When the reaction Ir(hfac)(CO)2* → Ir(hfac)(CO)* + CO* on Ir(100) (hfac: hexafluoroacetylacetonate) is calculated with harmonic transition-state theory on r²SCAN+rVV10//rev-vdW-DF2 (remark: the same calculation in rev-vdW-DF2 missed its lab check on barriers; the barrier may be too low, as DFT didn't follow the whole path; it probably has a faster way to split), the log10 of the forward rate constant in s⁻¹ (200 °C) is 11.6, the log10 of the forward rate constant in s⁻¹ (300 °C) is 11.8, the log10 of the forward rate constant in s⁻¹ (400 °C) is 12.0 and the log10 of the reaction probability per collision from the gas (300 °C) is 0.0.